DFT results

At the HSE06 hybrid DFT level, CdIn2GeO6 (R3) shows a conduction-band effective mass of 0.22 m₀.